We ran HSE06-D3//r2SCAN+rVV10 on SiF$_2$ adsorbed at the fluorinated ($\bar{1}$11) face of monoclinic HfO$_2$, 18.3 F per square nanometre (molecular adsorbate, areal density 0.76 nm⁻²) (remark: not checked against measurements; the surface is metastable, as it has a lower form; a bond of the surface opens) and found that its adsorption energy (negative if bound) is -0.98 eV.
When the splitting of surface-bound C$_6$H$_6$ into surface-bound cyclo[CCHCHCHCHCH] and one H adatom on the (10$\bar{1}$5) face of ruthenium is calculated with harmonic transition-state theory on rev-vdW-DF2 (remark: this method missed its lab check on barriers), the log10 of the forward rate constant in s⁻¹ (200 °C) is 9.6, the log10 of the forward rate constant in s⁻¹ (300 °C) is 10.1, the log10 of the forward rate constant in s⁻¹ (400 °C) is 10.5, the log10 of the backward rate constant in s⁻¹ (300 °C, per site at unit coverages) is 7.0 and the log10 of the reaction probability per collision from the gas (300 °C) is 0.0.
We ran ωB97M-V/SMD//B3LYP-D4 on the Si–O bond-breaking reaction of the SiO$_2$ model cluster Si(OH)$_3$-OSi(OH)$_3$ with HF and HCl in water (3 more waters included explicitly, 1 mol dm⁻³ etchant with its components already associated, proceeds associatively) (remark: this method missed its lab check) and found that its Gibbs energy of the reactant complex relative to the separated reactants (25 °C) is 8.7 kJ/mol, its Gibbs energy of the first transition state relative to the separated reactants (Si-F forms and H transfer, 25 °C) is 48.8 kJ/mol, its Gibbs energy of the first intermediate relative to the separated reactants (adduct, 25 °C) is 25.9 kJ/mol, its Gibbs energy of the second intermediate relative to the separated reactants (adduct, 25 °C) is 18.0 kJ/mol, its Gibbs energy of the third transition state relative to the separated reactants (Si-O breaks, 25 °C) is 23.3 kJ/mol and its Gibbs energy of the product complex relative to the separated reactants (25 °C) is 0.9 kJ/mol.
When Pd$_2$Al [Pnma] (r2SCAN-relaxed structure, b < a < c) is calculated with DFT-PBEsol, the ballistic conductance per area (across the (111) plane) is 0.583 ×10¹⁵ S/m².
When an unsupported (001) nanosheet comprising 8 cationic layers of m-Hf$_{0.5}$Zr$_{0.5}$O$_2$ (P21/c) (Hf and Zr occupying alternate planes, relaxed in-plane cell vectors, as-cleaved areas used, adsorbate-free) is calculated with r2SCAN+rVV10 (remark: this method missed its lab check), the change from the bulk in the spacing between cation layers 7 and 8 (counted from the face with the higher vacuum level) is 0.8 %.
When the reaction Mo(PhEt)2 → Mo(PhEt)* + PhEt (Mo(PhEt)2 = bis(ethylbenzene)molybdenum) at a full inhibitor layer of acetic acid (bound by AcOH + NH2* → C2H3O2* + NH3; 4.3 per nm²), less one molecule per cell, on a-Si$_3$N$_4$ surface bearing 4.3 NH$_2$ groups and 4.3 NH groups per nm² (in-plane cell area 1.16 nm²) is calculated with rev-vdW-DF2//r2SCAN+rVV10 (remark: not checked against measurements; its edge-sharing tetrahedra may be unusually reactive; one patch of a glass that a learned potential made; other bonds change too; the slab has a lower form), the reaction energy (from the separated reactants to the separated products) is 0.71 eV.
When the reaction MoCl5* → MoCl4* + Cl* on Si-terminated tetragonal MoSi2(112) precovered with 16.9 Si per nm² (1.24 nm² cell) is calculated with harmonic transition-state theory on rev-vdW-DF2 (remark: this method missed its lab check on clean surfaces' barriers; the layer has a lower arrangement that the search missed; the surface itself rearranges; counts from the reactant's rearranged layer; the top may be too high, as its layer is in a higher form than the reactant's; may be too fast, as any rise to the separated fragments isn't counted), the log10 of the reaction probability per collision from the gas (300 °C) is 0.0.
We ran DFT-PBEsol on the band of the O-H stretch of hydrogen-bonded OH bonded to Si (the highest in wavenumber of 3 such; one mode per cell) at the reacting site before the step O-H* + O-SiMe2(NMe2)* → (O)2SiMe2* + HNMe2 (earlier: SiMe2(NMe2)2 binds at O-H and loses NMe2 as HNMe2) on amorphous SiO$_2$ surface carrying 4.1 × 10¹⁴ OH/cm² (1.5 nm² per periodic cell) (remark: such values missed their lab check in r2SCAN+rVV10; one small patch, and a learned potential made the glass) and found that its harmonic wavenumber is 3464 cm-1.
When an In atom (with a share of the trapped electrons; neighbours O at 2.07, 2.14, 2.20, 2.28 and 2.43 Å; nearest metal In at 2.85 Å; 1.89 Å from the defect) at an O vacancy holding one H (charge -1; as H on metal; the missing O was bonded to 3 In; nearest metals In at 1.9 Å, In at 1.9 Å, In at 2.0 Å, Zn at 2.9 Å and Ga at 3.5 Å) in amorphous InGaZnO4 (cooled at 3 K/ps) is calculated with HSE06 ΔSCF on r2SCAN geometries (remark: not checked against measurements; a learned potential made the glass; metals trap two of the electrons, and in HSE06 such forms are almost never as stable as charge +1; includes a lasting rearrangement of the glass; without the cell's charged background, about 0.2 eV higher per unit of positive charge), the core-level In 3d binding-energy shift (relative to its element's mean in the defect-free film) is -0.55 eV.
When the etch step (*Si)SiH3 + H(g) → *Si• + SiH4(g) (H• breaking the last Si-Si back bond; once the site has reacted with 2 H2) on Si(110), with one H on each top Si atom (1.25 nm² cell) is calculated with HSE06-D3(BJ)//r2SCAN+rVV10 (remark: its k-points omit Γ, so the gap may be too wide), the calculated gap of the thin slab with its surface states (before the step) is 2.54 eV, the highest occupied level of the slab (before the step, relative to vacuum) is -5.56 eV and the lowest unoccupied level of the slab (before the step, relative to vacuum) is -3.02 eV.
When a Si dangling orbital (•Si≡Ge2O) in the near-interface region of HfO$_2$/SiO$_2$ on (001)-oriented Si$_{0.75}$Ge$_{0.25}$ strained to the Si lattice (0.4 Å into the Si0.75Ge0.25 from interface 4, the lower (001) face of Si0.75Ge0.25 against SiO2, total charge 0, reaction: among the atoms of Si-Cl + H2O, a step that breaks Si-Cl and forms Si-O, Hf-Cl and Cl-H) is calculated with RPBE (remark: one path at one site in one model; the reactants have a lower arrangement; not checked against measurements), the energy of the initial state relative to the neutral passivated site alone and H2O in the gas is 0.97 eV.
When a Cd atom occupying an Al lattice site ($\mathrm{Cd_{Al}}$) in α-aluminium oxide is calculated with DD-RSH-CAM (remark: a charge may not be stable; the host's gap may be too wide; this method missed its lab check), the transition level above valence band (-1/-3) is 9.81 eV and the transition level below conduction band (-1/-3) is 0.17 eV.
When SiCl$_2$I$_2$ surface species on a NiSi$_2$(111) slab with silicon termination is calculated with detailed balance with unit sticking on rev-vdW-DF2 (remark: this method missed its lab check on binding energies), the log10 of the desorption rate constant in s⁻¹ (200 °C) is 11.6, the log10 of the desorption rate constant in s⁻¹ (300 °C) is 12.5 and the log10 of the desorption rate constant in s⁻¹ (400 °C) is 13.1.
We ran vdW-DF2 on Hf(MeCp)2Me(OMe) adsorbed on bare RuO2(110) (coverage 0.85 per nm², reacted: its Hf on 1 O, rearranged, and in the adsorbate 4 Hf-C bonds opened and 1 C-C bond formed) (remark: the same calculation in r2SCAN+rVV10 missed its lab check; other products may be lower) and found that its reactive adsorption energy from the gas (negative if exothermic) is -3.03 eV.
When a F atom occupying a C lattice site ($\mathrm{F_{C}}$) in 3C-silicon carbide (charge-state-specific ground-state geometry) is calculated with DFT-r2SCAN (remark: not checked against measurements), the transition level above valence band (+3/+2) is 0.67 eV, the pressure coefficient of the transition level's height above the valence band (+3/+2) is 3 meV/GPa and the pressure coefficient of the transition level's depth below the conduction band (+3/+2) is -6 meV/GPa.
When O on N's site next to a vacancy of Al in wurtzite AlN [P63mc] (charge +1, spin 3/2, about Cs symmetry, nucleus: N with 4 Al at 1.89 Å, 2.87 Å from the atom with the most spin, mean of 2 alike) is calculated with DFT-HSE06 (remark: a state with opposed spins is lower; the ground state is unsure), the principal ¹⁴N hyperfine value (smallest in size) is 0.45 MHz, the principal ¹⁴N hyperfine value (middle in size) is 0.48 MHz, the principal ¹⁴N hyperfine value (largest in size) is 3.05 MHz and the core-polarization part of the isotropic ¹⁴N hyperfine coupling is -0.79 MHz.
We ran DFT-HSE06 on regular O atom near the a-HfO$_2$/a-In$_2$O$_3$ interface (5.5 Å into the amorphous HfO2 from interface 2, total charge +1, reaction: O-H → H on another O, sought towards the channel's middle) (remark: one path at one site in one model; the reactants have a lower arrangement; not checked against measurements) and found that its forward barrier is 0.31 eV and its reaction energy (final less initial state) is 0.18 eV.
When the CH$_3$I/TiSi$_2$(021) adsorption system (C49 phase, Si outermost layer, axes ordered a < c < b) is calculated with rev-vdW-DF2 (remark: this method missed its lab check), the adsorption energy (negative if bound) is -0.55 eV and the formation energy (against CH4(g), HI(g) and H2(g)) is 0.11 eV.
When the addition reaction MoO$_2$Cl$_2$ + H$_2$ → Mo(OH)$_2$Cl$_2$ in the gas phase is calculated with ωB97X-D3(BJ), the Hirshfeld charge on the Mo in the first reactant is 0.89 e, the H-H distance (reacting bond in the second reactant) is 0.76 Å and the H-H Mayer bond order (reacting bond in the second reactant) is 1.00.
When e + SiCl(OSiH$_3$) → Cl + Si(OSiH$_3$)+ + 2e (dissociative ionization, gas phase) is calculated with ωB97M-V//ωB97X-D3(BJ) (remark: not checked against measurements), the thermochemical threshold energy at 0 K is 10.82 eV.
We ran transition-state theory on rev-vdW-DF2//r2SCAN+rVV10 (no better than guessing on published processes) on the initial uptake of tricarbonyl(trimethylenemethane)ruthenium after the inhibitor ethanol (100 Pa; a full layer wherever it stays) on pair of bare Mo(110) and, as its reference, amorphous SiO$_2$ with 4.1 OH/nm² (precursor gas at 10 Pa) (remark: this method missed its lab check on sticking probabilities; first steps on ideal surfaces, not a film's selectivity; one patch of a glass that a learned potential made; the limits are for a further step that takes 1 s or no time; the reference surface relaxed to a lower form; the slab has a lower form; this approach missed its lab check on selectivity; uptake on Mo(110) is rough) and found that its lower limit of log10 of the uptake rate on Mo(110) over that on SiO2 (250 °C) is -1.3, its lower limit of log10 of the uptake rate on Mo(110) over that on SiO2 (350 °C) is -1.3, its upper limit of log10 of the uptake rate on Mo(110) over that on SiO2 (250 °C) is 1.1 and its upper limit of log10 of the uptake rate on Mo(110) over that on SiO2 (350 °C) is 2.8.
When grain-boundary Ti in fcc Cu (Σ7 twist, (111) plane) (area per solute atom of 1.16 nm²) is calculated with DFT-PBEsol (remark: the same calculation in r2SCAN missed its lab check), the segregation energy from a substitutional site in bulk Cu (negative if bound) (most stable site) is -0.21 eV.
We ran HSE06 on r2SCAN geometries on Si-doped β-Ga$_2$O$_3$ (C2/m, 8.33% of Ga sites substituted, 3.2×10²¹ cm⁻³) (periodically repeated neutral dopants, site with 4 O neighbors, r2SCAN lattice constants of the pristine host, no SOC) (remark: not checked against measurements) and found that its shift of the valence band edge on doping (aligned at the host's cores) is -0.096 eV, its spectral weight kept by the valence band edge is 88 %, its share of the valence band edge on Si is 0.2 %, its shift of the conduction band edge on doping (aligned at the host's cores) is -0.384 eV, its spectral weight kept by the conduction band edge is 98 % and its share of the conduction band edge on Si is 2.5 %.
We ran r2SCAN ΔSCF on r2SCAN+rVV10 geometries on a C atom (bonded to 2 C and N, and to Mo of the surface) of intact adsorbed aniline on adsorbate-free Mo (110) facet (areal coverage of 0.89 per square nanometer) (remark: not checked against measurements) and found that its core-level C 1s binding-energy shift (relative to C bonded to N and 2 C in gaseous aniline, after adding the adsorbate-free surface's work function) is -0.87 eV, its initial-state part of the C 1s shift (relative to C bonded to N and 2 C in gaseous aniline, after adding the adsorbate-free surface's work function) is 2.23 eV and its final-state (screening) part of the C 1s shift (relative to C bonded to N and 2 C in gaseous aniline, after adding the adsorbate-free surface's work function) is -3.10 eV.